1. TiSi₂(131) surface step SiFI₃(ad) → SiFI₂(ad) + I(ad) (Strukturbericht C54, Si/Ti-terminated, cell edges a < b < c): harmonic transition-state theory on optB88-vdW//rev-vdW-DF2 (remark: the same calculation in rev-vdW-DF2 missed its lab check on barriers; it probably has a faster way to split; no saddle, as the path falls straight to the products) log₁₀(k_−1/s⁻¹), reverse step, per site with θ = 1 for each reacting adsorbate, T = 300 °C 0.9, log10 of the fraction of gas-phase collisions with the surface that lead to reaction at 300 °C 0.0
2. the reaction SiH2I2* → SiH2I* + I* on Co/Si-terminated CoSi(100) precovered with 4.3 PF3 per nm², 1.17 nm² cell: harmonic transition-state theory on RPBE//rev-vdW-DF2 (remark: only an estimate, as no saddle converged) log₁₀(k_−1/s⁻¹), reverse step, per site with θ = 1 for each reacting adsorbate, T = 300 °C -9.0, common logarithm of the reaction probability per surface collision from the gas phase at 300 °C, layer blocking not included -28.5
3. SiH₄(a) → SiH₃(a) + H(a) on Si-terminated TaSi₂(101̄2) predosed to a coverage of 7.9 Br atoms/nm², 1.53 nm² cell: harmonic transition-state theory on RPBE//rev-vdW-DF2 (remark: the surface itself rearranges; an adsorbed state may be short-lived; the layer has a lower arrangement that the search missed; the layer rearranges into a higher form than its reference, and a lower one may exist; may include a further rebuilding of the surface; getting through the layer probably has a higher barrier) log₁₀(k_−1/s⁻¹), reverse step, per site with θ = 1 for each reacting adsorbate, T = 300 °C 8.3
4. reaction SiH3Cl* → SiH3* + Cl* on Si-terminated MnP-type RhSi(011) (axes b < a < c) precovered with 4.4 PF3 per nm², 1.58 nm² cell: harmonic transition-state theory on r²SCAN+rVV10//rev-vdW-DF2 (remark: the same calculation in rev-vdW-DF2 missed its lab check on clean surfaces' barriers) log₁₀(k_−1/s⁻¹), reverse step, per site with θ = 1 for each reacting adsorbate, T = 300 °C -4.8, common logarithm of the reaction probability per surface collision from the gas phase at 300 °C, layer blocking not included -13.3
5. SiH₂I₂(a) → SiHI₂(a) + H(a) on Si-terminated NbSi₂(101̄2) predosed to a coverage of 5.2 I atoms/nm², 1.53 nm² cell: harmonic transition-state theory on RPBE//rev-vdW-DF2 (remark: the surface itself rearranges) log₁₀(k_−1/s⁻¹), reverse step, per site with θ = 1 for each reacting adsorbate, T = 300 °C 5.0
6. CCO(ads) → C2(ads) + O(ads) on Mo(321) at an O precoverage of 18.9 nm⁻², 1.11 nm² cell: harmonic transition-state theory on rev-vdW-DF2 (remark: this method missed its lab check on clean surfaces' barriers; the surface itself rearranges; the layer rearranges into a higher form than its reference, and a lower one may exist; an adsorbed state may be short-lived; the layer has a lower arrangement that the search missed; the barrier may be too high, as the path starts above the reactants' lowest state; counts from the reactant's rearranged layer; the top may be too high, as its layer is in a higher form than the reactant's; may include a further rebuilding of the surface) log₁₀(k_−1/s⁻¹), reverse step, per site with θ = 1 for each reacting adsorbate, T = 300 °C -9.2
7. the reaction RuCl2(CO)3* + H* → RuCl(CO)3* + HCl* on Ru(0001): harmonic transition-state theory on r²SCAN+rVV10//rev-vdW-DF2 (remark: the same calculation in rev-vdW-DF2 missed its lab check on barriers; a ligand is bound by another atom than usual; the path's real top is probably higher; only an estimate, as no saddle converged) log₁₀(k_−1/s⁻¹), reverse step, per site with θ = 1 for each reacting adsorbate, T = 300 °C 6.3
8. reaction Ru(acac)2(CO)2* → Ru(acac)(CO)2* + acac* on Al/Ru-terminated RuAl(110), acac: acetylacetonate: harmonic transition-state theory on RPBE//rev-vdW-DF2 (remark: DFT didn't follow the whole path) log₁₀(k_−1/s⁻¹), reverse step, per site with θ = 1 for each reacting adsorbate, T = 300 °C -4.4, log10 of the fraction of gas-phase collisions with the surface that lead to reaction at 300 °C -15.3